{"formula": "protolytic elimination of HF from ReF6 + HCOOH to form Re(HCOO)F5 in the gas phase", "xc": "ωB97X-D3(BJ)", "new Re–O bond length in the first product [Å]": 2.13, "Mayer bond order of the new Re-O bond in the first product": 1.26, "Hirshfeld partial charge on the Re atom of the first product [e]": 0.86, "r_H–F (new bond in product 2) [Å]": 0.93, "Mayer bond order (MBO) of the newly formed H–F bond in the second product": 0.97}